{"compound": "gaseous TaMe2", "system": "name: dimethyltantalum", "method": "PBE0-D3(BJ)//ωB97X-D3(BJ)", "ΔEel(doublet → quartet) [eV]": 0.00}
{"compound": "ethylenediamine adsorbed on hydroxylated α-Al2O3(0001), with 15.3 bridging OH per nm²", "system": "coverage 0.73 per nm², intact", "method": "rev-vdW-DF2//r2SCAN+rVV10", "remark": "not checked against measurements", "adsorption energy, negative when adsorption is favourable [eV]": -0.83}
{"compound": "B at the coincidence interface of Ir(111) with β-Si3N4(0001)", "system": "one solute atom per 1.60 nm², matched at 25:3 surface cells, rotated by 30°, Si3N4 strained by 3.2% and 3.2%", "method": "PBEsol", "remark": "the same calculation in r2SCAN missed its lab check; an idealized interface, with no sites tried inside the Si3N4; the fracture surfaces are metastable", "Rice-Wang embrittlement energy per solute atom, signed negative for embrittlers and positive for cohesion enhancers, solute ending up on the Ir fracture surface [eV]": 1.29}
{"compound": "an O vacancy in amorphous In-Ga-Zn oxide (In:Ga:Zn = 5:1:6)", "system": "162-atom sample no. 4", "method": "HISS", "remark": "a learned potential made the glass; not checked against measurements", "effective long-range hopping barrier with the deepest site as energy zero, charge +2 [eV]": 1.35}
{"compound": "elementary step CH₂CCH₂* + * → CH₂C* + CH₂* on tetragonal WSi₂(112) with Si termination", "method": "harmonic transition-state theory on RPBE//rev-vdW-DF2", "remark": "the surface itself rearranges", "log10 k_fwd (s⁻¹) at 200 °C": 3.6, "log10 k_fwd (s⁻¹) at 300 °C": 5.2, "log10 k_fwd (s⁻¹) at 400 °C": 6.3, "log10 of the site-normalized backward rate constant in s⁻¹ at unit coverages, 300 °C": 6.6, "log10 of the reaction probability per gas-surface collision at 300 °C": -2.1}
{"compound": "amorphous multicomponent oxide with In, Ga and Zn cations in a mole ratio of 3:1:2", "system": "In atom (bonded to 5 O; to 6 O without the defect; 2.42 Å from the defect) at an O vacancy (charge +2; the missing O was bonded to 3 In and 1 Zn; nearest metals Zn at 1.9 Å, In at 2.3 Å, In at 2.4 Å, In at 2.6 Å and In at 3.4 Å)", "method": "HSE06 on r2SCAN geometries", "remark": "such values missed their lab check, which had only other elements; a learned potential made the glass; includes a lasting rearrangement of the glass; the sign means little, as η is near 1", "quadrupole coupling constant C_Q of ¹¹⁵In [MHz]": 210}
{"compound": "benzotriazole adsorbed on bare Ir(111)", "system": "molecular adsorption, coverage 0.98 nm⁻²", "method": "rev-vdW-DF2", "remark": "the same calculation in r2SCAN+rVV10 missed its lab check", "adsorption energy, negative when adsorption is favourable [eV]": -1.93}
{"compound": "(AlH₃)2(g) → 2 AlH₃(g)", "method": "B2GP-PLYP-D3(BJ)//ωB97X-D3(BJ)", "remark": "not checked against measurements", "bond dissociation energy D_0 [eV]": 1.44}